Computed values

the cleavage of the Nb–O bond by H₂O₂ (O–O bond retained) in water for the NbO(OH)₂-ONbO(OH)₂ cluster model of Nb₂O₅ (with 3 extra explicit water molecules and 1 M etchant, route where the new group first attaches to the metal) was studied in ωB97M-V/SMD//B3LYP-D4 (remark: this method missed its lab check; the metal has fewer neighbors than in many solids, so may react far more easily than its film; the metal may hold too few waters; ωB97M-V's barriers on metals are below measured ones; forms with a further bridge, which can be much lower, were left out), where its Gibbs energy barrier at 25 °C (largest rise from the reactants or any minimum reached first) equals 8.4 kJ/mol and its log10 of the Eyring rate per bond in s⁻¹ (25 °C, 1 mol/L of etchant) equals 11.3.
Within DD-PBE0, oxygen interstitial defect in amorphous In-Ga-Zn oxide of metal composition In:Ga:Zn = 3:1:1 (peroxide site, distances for charge 0: r(In–O_a) = 2.11, 2.11 Å, r(Zn–O_b) = 2.06 Å, r(In–O_b) = 2.15 Å) (remark: a learned potential made the glass; not checked against measurements, and a related check on crystals missed; a single hole may be bound too weakly; one site in one model; a lower form of another sort isn't counted) is found to have an effective correlation energy U of -1.50 eV.
Within rev-vdW-DF2, the reaction MoH2(EtCp)2(g) + 7 N2H4(g) → Mo(s) + 14 HCN(g) + 17 H2(g) (remark: this method missed its lab check, putting depositions too far uphill) is found to have an electronic reaction energy of 17.70 eV, a reaction free energy with each gas at 1 bar (200 °C) of -2.25 eV, a reaction free energy with each gas at 1 bar (300 °C) of -5.47 eV and a reaction free energy with each gas at 1 bar (400 °C) of -8.74 eV.
Within LAK + Boltzmann transport with a constant relaxation time, ZnPd<sub>2</sub> (Pnma, no. 62) (r2SCAN-optimized geometry with lattice parameters b < a < c) (remark: the same calculation in r2SCAN missed its lab check on Hall coefficients for a constant mean free path) is found to have an ordinary weak-field Hall coefficient at 295 K (negative if electron-like) (field along a) of -3.75 ×10⁻¹⁰ m³/C, an ordinary weak-field Hall coefficient at 295 K (negative if electron-like) (field along b) of -1.55 ×10⁻¹⁰ m³/C, an ordinary weak-field Hall coefficient at 295 K (negative if electron-like) (field along c) of 0.150 ×10⁻¹⁰ m³/C and an ordinary weak-field Hall coefficient at 295 K (negative if electron-like) (averaged over directions) of -1.72 ×10⁻¹⁰ m³/C.
Within LDA on r²SCAN geometries, shear displacement of 1/6[11-2] across the (111) slip plane in indium monoarsenide (F-43m, no. 216) (glide set, biaxially compressed by 2% parallel to the slip plane) (remark: not checked against measurements) is found to have a unstable stacking fault energy (relaxed only along the normal) of 1162 mJ/m² and a fault energy after the whole slip (relaxed only along the normal) of 33.0 mJ/m².
C at an interstitial site in α-aluminum(III) oxide (charge +3, spin 1/2, about C1 symmetry, nucleus: C with 3 O at 1.36 to 1.38 Å and 1 Al at 2.24 Å, part of the defect and with the most spin) was studied in r²SCAN on HSE06 geometries (remark: a lower, rearranged state exists; in a test radical the isotropic part was over 25% off the all-electron value), where its isotropic ¹³C hyperfine coupling a equals 648 MHz and its axial ¹³C hyperfine coupling b (A∥ = a + 2b) equals 75.4 MHz.
Within r²SCAN+rVV10//rev-vdW-DF2, titanium(IV) bromide (Pa-3, no. 205) (remark: on a k-mesh that can miss the band edges) is found to have a calculated band gap of 2.96 eV.
Within CCSD(T)//ωB97X-D3(BJ), free-electron attachment to gas-phase Mo(NH<sub>3</sub>) producing the atomic molybdenum anion and neutral NH<sub>3</sub> (remark: not checked against measurements; a ground state's spin is unsure) is found to have a thermochemical threshold energy at 0 K of -0.48 eV.
Within ωB97M-V//r²SCAN+rVV10, bis(diethylamino)silane adsorbed on amorphous SiO<sub>2</sub> surface with an OH density of 4.1 nm⁻² (1.45 nm² surface unit cell) (remark: not checked against measurements; one patch of a glass that a learned potential made; the reference surface relaxed to a lower form; the slab has a lower form) is found to have a molecular adsorption energy (negative if bound) of -1.16 eV.
the gas-phase dissociative ionization e⁻ + Hf(OMe)4(NCMe) → Hf(OMe)3(NCMe) + OCH3⁺ (rearranged) + 2 e⁻ (NCMe: acetonitrile) was studied in PBE0-D3(BJ)//ωB97X-D3(BJ) (remark: not checked against measurements), where its thermochemical threshold energy at 0 K equals 11.31 eV.
the product complex for the gas-phase ligand-exchange reaction MoO<sub>2</sub>I<sub>2</sub> + SiH(CH<sub>3</sub>)<sub>3</sub> → MoH(O)<sub>2</sub>I + SiI(CH<sub>3</sub>)<sub>3</sub> (S = 0) was studied in PBE0-D3(BJ)//ωB97X-D3(BJ) (remark: not checked against measurements), where its enthalpy at 298 K relative to the separated reactants equals 8.8 kJ/mol.
interstitial H in amorphous In-Ga-Zn oxide (In:Ga:Zn = 3:2:1) (charge -1, as a hydroxyl whose O is bonded to In at 2.11 Å, Ga at 2.15 Å, In at 2.33 Å, with the next O 1.95 Å from H) was studied in r2SCAN meta-GGA (remark: a learned potential made the glass; this method's wavenumbers just missed their lab check), where its harmonic O-H stretch wavenumber equals 3413 cm-1, its O-H bond length equals 0.982 Å and its Bader charge of H equals 0.61 e.
loss of neutral OAc from ZrCl<sub>3</sub>(OAc)⁻ to form ZrCl<sub>3</sub>⁻ in the gas phase was studied in ωB97M-V//ωB97X-D3(BJ) (remark: not checked against measurements; a ground state's spin is unsure), where its dissociation energy at 0 K equals 5.29 eV.
Within rev-vdW-DF2, Si substituting for Al at the coincidence interface of NiAl(110) with two sheets of graphene (solute density one per 1.04 nm², 9:20 coincidence cell, 30° rotation, graphene strained by 0.8% and -1.2%) (remark: not checked against measurements; an idealized interface, with no sites tried inside the graphene) is found to have a segregation energy from a substitutional site in bulk NiAl (negative if bound) (most stable site) of -0.27 eV.
An O atom (neighbours In at 2.06 Å (which has 6 O), In at 2.06 Å (6 O), In at 2.10 Å (6 O)) in amorphous In<sub>2</sub>O<sub>3</sub> (a-In<sub>2</sub>O<sub>3</sub>) (quenched structure 3, no defects, broadening of 1 eV, energy axis shifted so the ZnO peak matches experiment) was studied in r²SCAN with a full core hole (remark: such values missed their lab check; a learned potential made the glass), where its onset of the O K-edge absorption (where the cross-section reaches 0.25 Mb) equals 531.29 eV, its centroid of the O K-edge absorption (over 528 to 548 eV) equals 538.49 eV, its peak energy of the O K-edge absorption (1st of 2 peaks) equals 533.1 eV and its peak energy of the O K-edge absorption (2nd of 2 peaks) equals 540.2 eV.
An Os substitutional in elemental silicon-I (charge state 0) was studied in r2SCAN meta-GGA (remark: such values missed their lab check; one k-point can split like atoms by about 0.3 eV; the frozen core may make Si's shifts 10 to 20% too large), where its initial-state Si 2p binding-energy shift from the perfect crystal (mean over 4 atoms 2.3 Å from the defect's centre) equals -0.17 eV, its initial-state Si 2p binding-energy shift from the perfect crystal (mean over 11 atoms 3.8 Å from the defect's centre) equals -0.03 eV, its initial-state Si 2p binding-energy shift from the perfect crystal (one atom 3.9 Å from the defect's centre) equals -0.04 eV and its initial-state Si 2p binding-energy shift from the perfect crystal (one atom 4.5 Å from the defect's centre) equals -0.04 eV.